Calculations on the reaction Sn-O-H* + Sn(NMe2)4 → Sn-O-Sn(NMe2)3* + HNMe2 (next cycle's ligand exchange; following O-H* + SnCl4 → O-SnCl3* + HCl and then O-SnCl3* + H2O → O-SnCl2(OH)* + HCl and then O-SnCl2(OH)* + H2O → O-SnCl(OH)2* + HCl and then O-SnCl(OH)2* + H2O → O-Sn(OH)3* + HCl; the grafted Sn is bonded to one O and one OH of the surface) on α-cristobalite SiO₂(101) with a single-silanol surface concentration of 4.9 × 10¹⁴ cm⁻² (1.63 nm² cell) with transition-state theory on HSE06-D3(BJ)//r²SCAN+rVV10 (remark: r2SCAN+rVV10 missed its lab check on barriers; a barrierless path may exist; the products lie above the transition state; the starting surface has a lower form) yield a log10 of the rate constant (s⁻¹) for reaction from the adsorbed state at 100 °C of 11.2, a log10 of the rate constant (s⁻¹) for reaction from the adsorbed state at 200 °C of 11.7, a log10 of the rate constant (s⁻¹) for reaction from the adsorbed state at 300 °C of 12.0 and a log10 of the rate constant (s⁻¹) for reaction from the adsorbed state at 400 °C of 12.2.
With r²SCAN on HSE06 geometries, we obtain for Be on B's site next to N on B's site in h-BN (P63/mmc) (at the measured lattice, charge 0, spin 1/2, about Cs symmetry, nucleus: N with 3 B at 1.43 to 1.44 Å, 2.89 Å from the atom with the most spin) (remark: in a test radical the isotropic part was over 25% off the all-electron value) a ¹⁴N isotropic hyperfine coupling constant of 2.04 MHz and an axial part b of the ¹⁴N hyperfine interaction (A∥ = a_iso + 2b) of 1.71 MHz.
With PBE0-D3(BJ)/SMD//B3LYP-D4, we obtain for strained SiO₂ cluster model Si(OH)₂O(SiH₂O) (ring), Si-O bond of Si(OH)₂-O, aqueous cleavage by HF with H₃PO₄ (3 further explicit waters, etchant at 1 mol/L, its parts already together, associative path) (remark: this method missed its lab check; in ωB97M-V/SMD it lies below a neighboring minimum, so is no barrier from that side) a ΔG(TS2, Si–O cleavage + H transfer) vs. separated reactants at 25 °C of -27.1 kJ/mol.
Calculations on the entrance-channel complex of the gas-phase WH₂(O)Cl₂ + AlH₃ → WH₃(O)Cl + AlH₂Cl exchange reaction (singlet) with r²SCAN-D4//ωB97X-D3(BJ) (remark: not checked against measurements) yield a ΔH(298 K) relative to separated reactants of -136.6 kJ/mol.
With HSE06, we obtain for wurtzite-type ZnO containing In at 8.33% of cation sites and charge-balancing cation vacancies at 4.17% of cation sites (stress-free, one quasi-random Zn42In4O48 cell) (remark: not checked against measurements) a unit-cell edge length a of 3.288 angstrom and a unit-cell dimension along the c axis of 5.219 angstrom.
Calculations on the reaction SiH3N(CH3)2* → N(CH3)2* + SiH3* on Si-terminated IrSi(011) (axes b < a < c) precovered with 2.5 CH2CHCH2 per nm² (1.57 nm² cell) with r²SCAN+rVV10//rev-vdW-DF2 (remark: the same calculation in rev-vdW-DF2 missed its lab check on clean surfaces' barriers; the layer rearranges into a higher form than its reference, and a lower one may exist; it may split as it lands; the path may rise further; only an estimate, as no saddle converged) yield a forward activation barrier from the adsorbed reactant of 0.39 eV.
Calculations on an S atom (bonded to H and C) of gaseous methanethiol (MeSH) (isolated molecule) with CCSD(T) with a fixed core hole on r²SCAN+rVV10 geometries yield a S 2p3/2 chemical shift referenced to the sulfur atom bonded to 2 H in the free H₂S molecule of -0.71 eV.
With PBEsol, we obtain for the Br adatom on the (110) surface of Mo (Im3̄m) (unreconstructed, with the step along [1-11], on the vicinal (5 4 -1) surface with terraces 11.5 Å wide, one Br per 8.1 Å of step, with Br in the terrace's middle, bonded to 3 Mo of the terrace) (remark: converged only to about 0.04 eV) a ΔΦ relative to the clean surface of -0.15 eV.
With PBEsol, we obtain for the band of the O-H stretch of hydrogen-bonded OH bonded to two Al (the lower in wavenumber of 2 such; one mode per cell) at the reacting site after the step O-H* + O-HfCl3* → (O)2HfCl2* + HCl (earlier: HfCl4 binds at O-H and loses Cl as HCl) on hydroxylated α-Al₂O₃(0001) surface with 15.3 bridging OH groups per nm² (1.4 nm² cell) (remark: not checked against measurements; the product may have lower forms; rough, from few k-points) an IR intensity per cell summed over both in-plane directions of 270 km/mol.
Calculations on an unsupported nanowire of diameter 0.47 nm with its axis along [21̄1̄0], made of Ta₂N (P3̄m1) (4 atoms per repeat, as Ta2N2) with r2SCAN yield a broken-bond fraction of the ideal bulk-truncated structure (bulk bonds ≤ 2.61 Å) of 33 % and a ratio of undercoordinated to total atoms N_uc/N_tot for the ideal bulk truncation of 50 %.
Calculations on the reaction Ni(CH2CHCH2)(Cp)* → Ni(cyclo[CCHCHCHCH])(CH2CHCH2)* + H* on Si-terminated NiSi2(111) precovered with 5.2 H per nm² (1.15 nm² cell) with harmonic transition-state theory on optB88-vdW//rev-vdW-DF2 (remark: the same calculation in rev-vdW-DF2 missed its lab check on clean surfaces' barriers; DFT didn't follow the whole path; may be too fast, as any rise to the separated fragments isn't counted) yield a log10 of the forward rate coefficient in s⁻¹ at 200 °C of 5.1, a log10 of the forward rate coefficient in s⁻¹ at 300 °C of 6.6, a log10 of the forward rate coefficient in s⁻¹ at 400 °C of 7.6 and a log10 of the unblocked reaction probability per gas-surface encounter at 300 °C (no blocking by the layer) of 0.0.
With DD-RSH-CAM, we obtain for a nitrogen substitutional on oxygen in yttrium aluminum garnet (Al₅Y₃O₁₂) a shortest N–O separation, defect charge +3 of 1.24 angstrom and a distance of the N atom from the lattice site, charge +3 of 0.75 angstrom.
Calculations on an In atom (bonded to 5 O; 3.31 Å from the defect) at an O vacancy holding two H (charge 0; as two H on metals; the missing O was bonded to 2 In and 1 Zn; nearest metals Zn at 1.9 Å, In at 2.2 Å, In at 2.4 Å, Zn at 3.2 Å and In at 3.4 Å) in a-InZnO (In:Zn = 5:1) with HSE06 on r²SCAN geometries (remark: such values missed their lab check, which had only other elements; a learned potential made the glass; the structure isn't a minimum in HSE06; the sign means little, as η is near 1) yield a ¹¹⁵In NMR quadrupolar coupling parameter C_Q of -205 MHz.
With PBEsol on HSE06 geometries, we obtain for a silicon substitutional on yttrium in cubic Y₂O₃ (charge +2, spin 1/2, on the Y site with 6 O at a mean 2.28 Å, about C1 symmetry, nucleus: O with 4 Y at 2.21 to 2.37 Å, 2.67 Å from the atom with the most spin) an a_iso(¹⁷O) of -12.3 MHz, a ¹⁷O anisotropic HFCC A_aniso (A∥ = A_iso + 2A_aniso) of -20.3 MHz, a ¹⁷O quadrupolar coupling constant C_Q of -1.84 MHz and an atomic spin population (Voronoi partitioning) of 0.132 electrons.
Calculations on an F atom (in F4S, which has no bond to the surface; bonded to S; one of 2 alike) of reacted SF6 (split into F4S (with no bond to the surface) and 2 × F (on Si)) on NH₂/H-terminated Si(100)-(2×1) (one of each per dimer, all NH₂ on the same side of the dimer row) (coverage 0.85 per nm²) with r²SCAN ΔSCF on r²SCAN+rVV10 geometries (remark: not checked against measurements; other products may be lower; less sure, as electrons probably drifted into a level that the hole pulls down) yield an E_B(F 1s) − E_B(F 1s, F bonded to S in SF₆ gas) of -2.47 eV and a final-state effect on the F 1s core-electron binding energy shift from F bonded to S in gaseous SF₆ of -2.04 eV.
With ωB97X-D3(BJ), we obtain for the gas-phase protolysis Ti(CH3)Cl3 + CH3OH → Ti(CH3O)Cl3 + CH4 an interatomic distance R(Ti-O) of the newly created bond in the first product of 1.71 angstrom, a Mayer bond order (MBO) of the newly formed Ti–O bond in the first product of 1.16, a Hirshfeld stockholder charge on the first product's titanium atom of 0.48 e, a length of the newly formed H–C bond in the second product of 1.10 angstrom and a Mayer's bond order for the new hydrogen-carbon bond in the second-listed product of 1.00.